Compound, Symmetry, Case, Method, Result, experiment
silicon, Ia-3, "substitutional bismuth, 3.12% Bi", r²SCAN, lattice parameter a 6.698 Å; mean dopant-site bond length (CN = 4) 2.682 Å; relative change in mean atomic volume 2.223 %, -
cubic Laves phase TmIr₂, -, -, PBEsol, lattice parameter a 7.458 Å, a = 7.478 Å (MgCu2 type (C15))
BaAu₂O₂, I4₁/amd, -, r²SCAN, lattice parameter a 6.005 Å; c 10.62 Å, -
ScNi2Al, Fm-3m, "Co substituting for Ni, 1 in 16", r²SCAN, lattice parameter a 6.003 Å; mean dopant-site bond length (CN = 8) 2.588 Å; relative change in mean atomic volume -0.239 %, -